| Compound | System | Theory | Remark | one third of the trace of the 57Fe hyperfine tensor A, atom with the most spin, charge state +1 [MHz] |
|---|---|---|---|---|
| Fe_Ga+H near the a-SiO2/a-InGaZnO4 interface (model 2) | at a depth of 4.1 Å in amorphous InGaZnO4 from interface 1 | HSE06 | one site in one model; this method missed its lab check | -22.0 |